Calculated properties

transition-state theory on PBEsol with r²SCAN+rVV10's prefactor run on single Cu adatom at a B-type step on Cu(111) with 50% Sn in the edge row, at every other site (remark: the same calculation in r2SCAN+rVV10 missed its lab check on barriers; the adatom is metastable, as it's lower once it enters or rearranges the surface; the added element's arrangement is assumed) finished: ledge-diffusion hop rate per path along the step bottom at 25 °C = 1.1e+06 s⁻¹, ledge-diffusion hop rate per path along the step bottom at 100 °C = 2.1e+07 s⁻¹, ledge-diffusion hop rate per path along the step bottom at 250 °C = 6.2e+08 s⁻¹, ledge-diffusion hop rate per path along the step bottom at 400 °C = 4e+09 s⁻¹
PBE0-D3(BJ) run on gaseous Zn(triaz)2, triaz: 1,3-diisopropyltriazenido finished: interatomic distance between the central zinc atom and the nitrogen atom of the ligand = 2.030 angstrom, IAO atomic charge at the Zn center = 1.30 e, q(Zn) of the central atom from Bader analysis = 1.19 e